Calculated properties

gaseous Al(NiPr2)3 by PBE0-D3(BJ) -> permanent electric dipole moment 0.26 D, HOMO level -5.64 eV, calculated ε_LUMO − ε_HOMO 5.41 eV, zero-point energy (ZPE) 1539.6 kJ/mol, standard absolute molar entropy, 298 K 767 J/(mol K), harmonic IR peak position of the most intense band 1220 cm^-1
interstitial H near the interface of amorphous Al2O3 on amorphous InGa3Zn2O8, 5.7 Å into the amorphous Al2O3 from interface 2, bonded to 1 O at charge +1, bonded to 2 Al at charge -1, Fermi level at the VBM of amorphous InGa3Zn2O8, against H2 molecules by HSE (remark: one site in one model; its depth differs with its charge; not checked against measurements) -> ΔH_f (q = -1) 4.65 eV
PbS in Fm-3m, anion-centered coherent twin boundary (CTB) on (111) by HSE06 on r2SCAN geometries (remark: not checked against measurements) -> fault energy per unit area 152 mJ/m²
polar orthorhombic (Pca21) Hf0.5Zr0.5O2, (001) film at +2% biaxial strain, one quasi-random Hf16Zr16O64 cell, uniform polarization reversal with the polar and spacer layers swapping roles by r2SCAN+rVV10 (remark: not checked against measurements) -> switched charge density along c divided by two (P_s) 46.0 μC/cm2
bare Ru(0001), reaction [C5H7O2]* + Ru(PhEt)(Et-chd) → [C5H7O2]Ru(PhEt)* + Et-chd (Ru(PhEt)(Et-chd) = (1-ethyl-1,4-cyclohexadiene)(ethylbenzene)ruthenium) at a full inhibitor layer of acetylacetone (enol) (bound by Hacac → C5H7O2* + ½ H2; 2.5 per nm²), less one molecule per cell,, 1.57 nm² cell by r2SCAN+rVV10 (remark: not checked against measurements; from a constrained structure, not a true saddle; the constraint may raise the top; the true top may be higher) -> ΔE_TS (vs. separated reactants) 1.14 eV, reaction barrier from the adsorbed state 2.43 eV
H-covered NiAl(100) surface with Al termination (atomic H adlayer), in-plane cell area 1.0 nm² by RPBE//rev-vdW-DF2 (remark: not checked against measurements) -> E_form per adsorbate (mean, 14.1 nm⁻², H2(g) reference) -0.11 eV, E_form per adsorbate (mean, 16.1 nm⁻², H2(g) reference) -0.08 eV, E_form per adsorbate (mean, 20.1 nm⁻², H2(g) reference) 0.01 eV, E_form per adsorbate (mean, 23.1 nm⁻², H2(g) reference) 0.06 eV
dissociation of Si2H6* into SiH3SiH2* and H* on the Si-terminated TiSi(210) surface (lattice parameters b < c < a) by RPBE//rev-vdW-DF2 (remark: an adsorbate has partly split; the barrier may be far too high, as the path may not begin at the reactant's lowest pose) -> forward barrier E_a,fwd, referenced to the adsorbed reactant 0.49 eV
Si(100)-(2×1), with one H on each dimer atom, etch step H(g) → H (on its neighbour Si), with the surface's Si-Si parted (the first reaction of H• near the Ge-Si back bond of (*Si)2(*SiH)GeH; Ge in place of the reacting Si atom), 1.18 nm² cell by r2SCAN+rVV10 -> d_Si-H (new bond, product) 1.51 Å